We ran HSE06 on Ca2O2F2 (P63/mmc) and found that its theoretical E_g is 5.76 eV.
We ran HSE06 on wurtzite GaN (P63mc) (temperature: 300) and found that its maximum directional lattice thermal conductivity κ_lat at T = 300 K (BTE with HSE06 force constants) is 237.42 W m-1 K-1, its κ_L,avg (300 K, isotopically pure, BTE, HSE06) is 320.46 W m-1 K-1, its relative contribution of four-phonon processes to the scattering of heat-carrying modes at 300 K, from the Boltzmann transport equation with HSE06 is 5.0 %, its phonon mean free path at 50% cumulative lattice thermal conductivity at 300 K (BTE, HSE06) is 353.4 nm, its BTE-calculated a-axis lattice thermal conductivity κ_L at T = 300 K at the HSE06 level is 237.42 W m-1 K-1 and its lattice thermal conductivity along the b axis at 300 K from the Boltzmann transport equation with HSE06 is 237.42 W m-1 K-1. Measurements on it find a thermal conductivity of 2 W/(cm K) (single crystal, 1e+18 carriers per cm³, in the basal plane, 298 K, n-type, laser flash).
When Sr2Mn2OSe2F2 (I4/mmm) is calculated with r²SCAN, the crystal density is 5.11 g cm⁻³, the energy relative to competing phases is -9 meV per atom and the E_coh per atom is 4.77 eV per atom.
We ran HSE06 on InCdRbSe3 (C2/c) and found that its theoretical smallest direct gap is 2.32 eV.
When NaAg3Sc4S8 (C2) is calculated with HSE06, the theoretical smallest direct gap is 2.49 eV.
When CdMgSi2P4 (Pc) is calculated with HSEsol, of the electrons alone, at long wavelengths, the Δn is 0.041 and the optical refractive index is 2.876.
When Ta5Hf4C6 (Cm) is calculated with PBEsol, the K_0 is 242 GPa.
We ran Boltzmann equation in PET-MAD, on a structure that the potential relaxed and DFT didn't on AlKSi7P2 (P21/m) (temperature: 300) and found that its mean lattice thermal conductivity κ_L at 300 K (BTE, machine learning potential) is 14.09 W m-1 K-1, its κ_ph at 300 K along the most thermally conductive direction, from the BTE using a machine learning potential (MLP) is 19.73 W m-1 K-1, its min. principal κ_L (300 K, BTE, MLIP) is 5.25 W m-1 K-1, its κ_ph anisotropy ratio (max/min, 300 K, MLFF + BTE) is 3.76, its isotopically pure mean κ_L at 300 K (MLIP, BTE) is 14.55 W m-1 K-1 and its MLIP-BTE average phonon linewidth normalized by frequency at 300 K is 0.55 %.
When Ta2Ni4O9 (P-3c1) is calculated with r²SCAN+U, the crystal density is 7.73 g cm⁻³ and the energy relative to competing phases is 17 meV per atom.
We ran r²SCAN on AlZnON (Pmm2) and found that its K_0 is 172 GPa.
When baddeleyite-type NbON is calculated with r²SCAN, the heat of formation is -2.00 eV per atom.
When Tc2Cr3C4 (P63/mmc) is calculated with r²SCAN, the shear modulus of elasticity is 240 GPa and the Young's modulus E is 588 GPa.
We ran r²SCAN+U on Mo2NaO6 (P4/n) and found that its atomic volume is 12.4 Å^3/atom.
We ran r²SCANh on Bi2O3 (P-421c) and found that its theoretical E_g is 2.79 eV. As measured, it has a band gap of 2.58 eV (β, tetragonal).
We ran r²SCAN on VCuLi2Se2S2 (P2) and found that its shear modulus of elasticity is 9 GPa and its Young's modulus E is 22 GPa.
We ran r²SCAN+U on Cs2CoO3 (Cmcm) and found that its maximum local moment m_max is 2.84 Bohr magnetons, its spontaneous magnetization is 0.00 T and its FM stabilisation energy against the most favourable competing order is -296 meV per magnetic atom.
When GaP (P63mc) is calculated with HSE06, the theoretical smallest direct gap is 2.42 eV and the theoretical SOC-corrected band gap is 2.20 eV. When GaP (F-43m) is measured, the band gap is 2.24 eV (300 K). When GaP (zincblende, F-43m) is measured, the smallest direct gap is 2.89 eV (0 K).
We ran HSE06 on LaNdAl2O6 (R32) and found that its heat of formation is -3.42 eV per atom.
When a Ga3InMg4Sb4Se4(214) slab (Pm) is calculated with r²SCAN+rVV10, the surface formation energy is 0.61 J/m^2.
When inverse Heusler CoFe2Si (F-43m) is calculated with r²SCAN+DMFT at 600 K with a fixed double counting, paramagnetic, from the conductivity under 0.5 eV, the plasma energy ħω_p from σ_1(ω) below 0.5 eV in dynamical mean-field theory is 3.58 eV.
When AgNaI2 (P4/mmm) is calculated with r²SCAN+rVV10, the crystal density is 5.36 g cm⁻³, the energy relative to competing phases is 27 meV per atom and the E_coh per atom is 2.65 eV per atom.
We ran r²SCAN with the coupling to phonons on Nb2Ti2AlN5 (I4/mmm) (spin-orbit: if heavy) and found that its Sommerfeld coefficient γ (r2SCAN, SOC-corrected where applicable) is 14.79 mJ/(mol K²).
We ran r²SCAN+rVV10 on RbNaSn2Sb2 (P3m1) and found that its heat of formation is -0.37 eV per atom.
When AuCuAs2Te2 (P21/c) is calculated with r²SCAN+rVV10, the crystal density is 7.70 g cm⁻³, the energy relative to competing phases is 29 meV per atom and the E_coh per atom is 3.18 eV per atom.
When Sb4Te5Se (R-3m) is calculated with r²SCAN+rVV10, the K_0 is 31 GPa.
When WNbO5 (P4/n) is calculated with r²SCAN+U, with HSE06's ε∞, the frequency of the highest optical mode at the Γ point (LO–TO splitting included) is 958 cm^-1 and the birefringence Δn at zero frequency is 1.08.
When Sb4As2Te3 (P-3m1) is calculated with r²SCAN+D4, the atomic volume is 29.6 Å^3/atom.
When HgK2SiO4 (I-4) is calculated with HSE06, the density of states effective mass for electrons m_de with the HSE06 hybrid functional is 0.54 m_0, the HSE06 Fermi surface complexity factor for electrons is 1, the HSE06 electron effective mass along the lightest direction is 0.54 m_0, the largest principal electron effective mass (HSE06) is 0.57 m_0, the assured HSE06 conduction-band complexity factor is 1 and the assured m*_DOS,e (HSE06) is 0.54 m_0.
When alpha-Zn3P2 (P42/nmc) is calculated with HSE06, the theoretical E_g is 1.17 eV. In experiments on it, the band gap is 1.5 eV (tetragonal, direct).
We ran r²SCAN on the (010) surface of HfPo2O6 (Immm) and found that its surface formation energy is 0.70 J/m^2.
When Al5BO5 (R3) is calculated with DD-r²SCANH, the DD-r2SCANH minimum direct gap minus fundamental gap is 0.07 eV.
We ran r²SCAN+U on NiK2O2 (I4/mmm) and found that its heat of formation is -1.29 eV per atom.